First-principles data

A (110)-oriented surface of zincblende magnesium selenide (F4̄3m) (12.6 Å thick film) was studied in PBEsol, where its ionization potential equals 6.3 eV.
A (100)-oriented surface of Ga₃As₂Sb (I4̄m2) (8.2 Å thick film) was studied in PBE, where its EA equals 4.0 eV.
Within PBEsol, a (110)-oriented surface of zincblende cuprous chloride (11.2 Å thick film) is found to have an average nearest-neighbor distance of 2.249 Å, a film thickness t from the outermost nuclear positions of 9.913 Å and a shortest nearest-neighbor distance of 2.224 Å.
Within HSE06, the (110) surface of NbTe4 (P4/mcc) (18.4 Å film) is found to have a computed energy gap of 0.0 eV. In experiments on bulk NbTe4 (P4/mcc), the band gap is 0 eV (metallic, no gap).
A (010)-oriented surface of M'-type yttrium tantalate (11.1 Å thick film) was studied in LDA, where its ionization potential equals 7.7 eV.
Within LDA, an ultrathin sheet of indium monosulfide (R3m) (1-layer) is found to have an EA of 4.9 eV.
Within PBE+D4, a (100)-oriented surface of BaAl₂Te₄ (I422) (12.7 Å thick film) is found to have an ionization potential of 5.4 eV.
A (110)-oriented surface of Ni₃Sn₂Sb₂ (C2/m) (11.4 Å thick film) was studied in PET-OMat-S (machine-learned potential), where its surface energy per unit area equals 0.8 J/m².
Within HSE06@PBE, an ultrathin sheet of hafnium dioxide (P3̄m1) (2L) is found to have an EA of 2.5 eV. In experiments on HfO2 (phase not stated), the electron affinity is 2.5 eV.
An ultrathin sheet of thallous oxide (R3̄m) (2L) was studied in r²SCAN+rVV10, where its cleavage energy equals 0.4 J/m².
Within SevenNet-l3i5 (machine-learned potential), a (010)-oriented surface of monoclinic cobalt diarsenide (5.8 Å thick film) is found to have a surface energy per unit area of 1.1 J/m².
Within r2SCAN, a (101̄0)-oriented surface of PdNiSi (P6̄2m) (21.2 Å thick film) is found to have a work function Φ of 4.7 eV.
A (112̄0)-oriented surface of Al₃NPAs (P3m1) (7.3 Å thick film) was studied in SCAN (remark: doubtful: it includes the strain energy of another functional's geometry), where its surface energy per unit area equals 0.4 J/m².
A (112̄0)-oriented surface of LuGaO₃ (R3c) (10.8 Å thick film) was studied in PBE, where its surface energy per unit area equals 1.0 J/m².
A sheet of Hg2GeO4 (Fddd) (2 layers) was studied in PBE+D3(BJ) (remark: doubtful), where its cleavage energy equals 0.7 J/m².
Ba₄BiSb (I4mm) was studied in PET-MAD-S 1.6 (machine-learned potential), where its elastic stiffness coefficient c44 equals 14.10 GPa.